When CH2CHOH* on Rh(111) is calculated with r²SCAN+rVV10//rev-vdW-DF2 (remark: the same calculation in rev-vdW-DF2 missed its lab check; the slab's lower magnetic state isn't used), the binding energy to the surface (negative if bound) is -1.61 eV and the formation energy w.r.t. CH4(g) + H2O(g) + H2(g) is 1.67 eV.
We ran PBE0-D3(BJ) on the gas-phase reaction ZnH2 → Zn + H2 and found that its magnitude of the imaginary frequency at the transition state is 899 cm^-1, its shortest Zn-H distance in the transition state (breaking bond) is 1.614 Å, its longest Zn-H distance in the transition state (breaking bond) is 1.804 Å and its rTS(H-H, forming) is 1.639 Å.
We ran HSE06 on r²SCAN geometries on an O atom (bonded to 2 In and 1 Zn; to 3 In and 1 Zn without the defect; 1.71 Å from the defect) at interstitial H (charge +1; as a hydroxyl; nearest metals Zn at 2.3 Å, In at 2.6 Å, In at 2.6 Å, Zn at 2.6 Å and In at 3.0 Å) in amorphous In-Ga-Zn-O (In:Ga:Zn = 4:2:3) (remark: such values missed their lab check; a learned potential made the glass; the structure isn't a minimum in HSE06; includes a lasting rearrangement of the glass) and found that its ¹⁷O NMR quadrupolar coupling parameter C_Q is 3.97 MHz.
We ran r2SCAN meta-GGA on V_O + 2 H near the a-HfO2/a-InGaZnO4 interface (6.3 Å from interface 1 on the amorphous InGaZnO4 side) (remark: one site in one model; a nearby site is lower; a lower state of another sort isn't counted; a lower structure may be missing; the passivant doesn't stay bonded at the defect; includes a wider rearrangement of the stack; not checked against measurements) and found that its ΔE of the passivation reaction with H2 molecules as reference, EF = midgap of a-InGaZnO4 (ΔE < 0 exothermic) is -2.84 eV.
When a Si dangling bond (backed by three Si, a model of the Pb1 centre) near the interface of SiO2 on Si(001) (0.6 Å into the Si from interface 2, total charge 0, reaction: Si-H + H2O → Si-OH + H2) is calculated with r2SCAN meta-GGA (remark: one path at one site in one model; not checked against measurements), the initial state (IS) energy with the noninteracting neutral passivated defect and H2O gas molecule as the reference is -0.04 eV and the ETS − [E(neutral passivated site) + E(H2O, gas)] is 1.47 eV.
We ran optB88-vdW//r²SCAN+rVV10 on a full inhibitor layer of aniline (bound by aniline → C6H6N* + ½ H2) on bare WC(0001), ending in W (surface cell area 0.88 nm², 3.4 molecules nm⁻²) (remark: r2SCAN+rVV10 missed its lab check on layers' densities and losses; another form of the layer is likelier) and found that its mean ΔEr per molecule is -1.27 eV and its energy change on re-adsorption of the most loosely bound inhibitor molecule is -1.09 eV.
When the gas-phase dissociative ionization e⁻ + SCl3 → SCl2⁺ + Cl + 2 e⁻ is calculated with B2GP-PLYP-D3(BJ)//ωB97X-D3(BJ) (remark: not checked against measurements), the thermodynamic threshold energy at 0 K is 10.08 eV.
We ran r2SCAN meta-GGA on a self-supporting film (orientation (100), thickness 0.92 nm) of ZrN (space group Fm-3m, cubic) (number of atomic layers N = 4) (remark: this method missed its lab check on elements' work functions) and found that its Φ is 1.96 eV.
We ran r²SCAN-D4/SMD//B3LYP-D4 on NH2O⁻-mediated Ge–Si bond scission in the SiGe model cluster Ge(SiH3)(OH)2-SiH3 in water (explicit solvation by 3 further H2O, 1 mol dm⁻³ etchant, by an associative mechanism) (remark: this method missed its lab check) and found that its free energy of the product complex with respect to the isolated reactants at 25 °C is -22.3 kJ/mol.
When BaIn2 (space group Imma, orthorhombic) (structure optimized with r2SCAN, axes chosen so that c > b > a) is calculated with LAK + Boltzmann transport with a constant mean free path (remark: the same calculation in r2SCAN missed its lab check), the apparent carrier concentration from the magnitude of the mean Hall coefficient at 295 K is 0.512 ×10²² cm⁻³ and the Hall mobility at 295 K divided by the mean free path in nm is 1.79 cm²/Vs.
When an O atom (bonded to 1 In and 2 Ga at 1.84 to 2.13 Å) in InGaZnO4 quenched into the amorphous state at 270 K ps⁻¹ (defect-free, melt-quenched sample 3) is calculated with r²SCAN with semicore states (remark: such values missed their lab check; a learned potential made the glass), the ¹⁷O NMR quadrupolar coupling parameter C_Q is 5.83 MHz.
We ran HSE06 ΔSCF on r²SCAN+rVV10 geometries on a C atom (in C4H11O3Si; bonded to 3 H and C; one of 2 alike) of the adsorbed product of the step O-Si(OEt)3* + H2O → O-Si(OH)(OEt)2* + EtOH (earlier: Si(OEt)4 binds at O-H and loses OEt as EtOH) on α-cristobalite SiO2(101) with 4.9 single silanols per nm² (coverage 0.61 per nm²) (remark: its lab check passed, but had no case like this; the product may have lower forms) and found that its C 1s XPS peak position on a binding-energy scale zeroed at the adsorbate-free surface's vacuum level and calibrated with one measured line is 290.23 eV.
When one NH3 molecule in carbon-doped oxide (SiCOH) with two CH3 for every three Si (amorphous Si27C18O45H54 model) (bottleneck of one cell, centre to nearest atom in the undisturbed glass: 1.82 Å, closest contact: H–H 2.22 Å, transition state) is calculated with r²SCAN+rVV10 (remark: the glass is a bond-switching model), the highest harmonic normal-mode frequency of the gas species with the glass network fixed is 3560 cm^-1, the 2nd highest harmonic vibrational wavenumber of the guest in the rigid glass is 3550 cm^-1, the 3rd highest harmonic frequency from the guest-only partial Hessian is 3440 cm^-1, the 4th highest guest harmonic frequency in the frozen-host approximation is 1660 cm^-1, the 5th highest guest harmonic frequency in the frozen-host approximation is 1640 cm^-1 and the 6th highest guest harmonic frequency in the frozen-host approximation is 1110 cm^-1.
When La,Si-codoped polar orthorhombic (Pca2_1) Hf0.5Zr0.5O2 with La on 12.5% and Si on 6.25% of the cation sites and compensating vacancies on 3.12% of the O sites (σ = 0, single SQS configuration, Hf13Zr13La4Si2O62) is calculated with r2SCAN meta-GGA (remark: not checked against measurements; the polar phase is strongly distorted), the Hill average of the bulk modulus, KH is 164 GPa and the Hill shear modulus, GH is 64 GPa.
We ran r²SCAN+rVV10//rev-vdW-DF2 on the dissociation of adsorbed Co(NO) into adsorbed Co and adsorbed NO on the mixed Al/Co-terminated CoAl(110) surface (remark: this method puts whole depositions too far uphill; the energy of spin polarization is rev-vdW-DF2's; the program warned about an electronic state; the slab's lower magnetic state isn't used) and found that its reaction energy with each species adsorbed separately is -0.02 eV.
When a Ga atom (neighbours O at 1.80, 1.87, 1.87 and 1.89 Å; nearest metal Ga at 3.11 Å; 4.17 Å from the defect) at an O vacancy (charge +1; the missing O was bonded to 2 In, 1 Ga and 1 Zn; nearest metals In at 1.9 Å, Zn at 2.2 Å, In at 2.4 Å, Ga at 2.6 Å and Ga at 3.7 Å) in amorphous In-Ga-Zn-O (In:Ga:Zn = 2:3:1) is calculated with HSE06 on r²SCAN geometries (remark: a learned potential made the glass; it may ionize in a larger cell; this form is never the stable one in HSE06), the integrated s spin density within the atom's PAW sphere is 0.004 electrons, the atomic p spin population (PAW sphere) is 0.003 electrons and the l = 2 spin population in the atom's PAW augmentation sphere is 0.001 electrons.
We ran r²SCAN+rVV10 on r²SCAN geometries on an extra In atom in amorphous SiOₓ with x = 1.5 (charge +1, mean over cells) (remark: not checked against measurements; the glass is a bond-switching model) and found that its barrier to diffuse 10 Å from its lowest-energy site is 1.39 eV.
We ran ωB97M-V/SMD//B3LYP-D4 on the second intermediate (IM2) in the aqueous-phase, H3PO4-promoted hydrolysis of the Si-N bond of silicon nitride modeled as the cluster Si(NHSiH3)(NH2)2-NHSiH3 (3 further explicit waters, etchant at 1 mol/L, associative path; at this point: adduct) and found that its Wiberg bond index (WBI) for the Si-N bond to the departing group is 0.80, its IAO charge on the central Si atom is 1.73 e, its q_IAO(leaving N) is -1.20 e and its WBI of the newly formed Si–O bond is 0.43.
We ran binary-encounter-Bethe (BEB) theory on Hartree-Fock orbitals with an ωB97M-V threshold on gaseous MnOF (name: fluorooxomanganese) (remark: not checked against measurements; its ionization threshold is unsure; Hartree-Fock's electronic state may differ from DFT's; spin-contaminated) and found that its total electron impact ionisation cross-section at 100 eV is 5.37 Å², its total electron impact ionisation cross-section at 200 eV is 4.95 Å², its total electron impact ionisation cross-section at 500 eV is 3.32 Å² and its total electron impact ionisation cross-section at 1000 eV is 2.14 Å².
When the reaction MoOF4 → MoOF4* (between the inhibitors) at a full inhibitor layer of butanethiol (bound by BuSH → C4H9S* + ½ H2; 5.6 per nm²), less one molecule per cell, on TiN (100), bare (1.78 nm² supercell) is calculated with rev-vdW-DF2//r²SCAN+rVV10 (remark: not checked against measurements; the reference layer relaxed to a lower form; the top may be a constrained point on the way into the layer), the energy of the transition state with respect to the separated reactants is -0.10 eV.
When monoclinic (P21/c) HfO2 with V on 6.25% of cation sites and N on 3.12% of anion sites (σ = 0, single SQS configuration, Hf30V2O62N2) is calculated with HSE06 on r²SCAN+rVV10 geometries (remark: not checked against measurements), the computed bandgap (counting any defect levels) is 3.87 eV.
When the open step along [11-2] on the (111) surface of Al (space group Fm-3m) (unreconstructed, one layer high, from the vicinal (132) surface with terraces 5.7 Å wide) is calculated with RPBE on rescaled PBEsol geometries (remark: rough, as it depends on the slab's thickness; such dipoles came out smaller than the few measured ones), the step dipole moment per repeat unit (positive when it reduces the work function) is -0.082 D.
We ran r2SCAN meta-GGA on an O atom (bonded to 3 Ga; 3.32 Å from the defect) at an O vacancy (charge 0; the missing O was bonded to 3 Ga; nearest metals Ga at 1.6 Å, Ga at 1.6 Å, Ga at 2.4 Å, Ga at 3.2 Å and Zn at 3.4 Å) in amorphous In-Ga-Zn-O (In:Ga:Zn = 1:2:1) (remark: not checked against measurements; a learned potential made the glass; with the core hole its sign may differ) and found that its O 1s binding energy shift without final-state effects, relative to the O average in the defect-free film is 0.07 eV and its initial-state O 1s core-level binding energy shift relative to the same atom in the defect-free structure is -0.34 eV.
We ran r2SCAN meta-GGA on a vacancy of O next to interstitial H in monoclinic ZrO2 (space group P21/c) (charge 0, at a 3-fold site of O, C1 symmetry) (remark: the H fills the vacancy) and found that its mean separation of the defect's hydrogen atom from 3 neighbouring zirconium atoms is 2.142 Å and its total spin moment m_spin is 1 μB.